Simulation summary

Y4Ni3Rh [Pmm2]
functional: r²SCAN
interband ε2 (0.5 eV): 31
interband ε2 (0.75 eV): 21
interband ε2 (1 eV): 29
interband ε2 (1.25 eV): 32
interband ε2 (1.5 eV): 29
interband ε2 (2 eV): 21

YbAuCd [Pnma]
functional: r²SCAN
mean Bader charge (Yb): 1.42 e
mean Bader charge (Au): -1.38 e
mean Bader charge (Cd): -0.04 e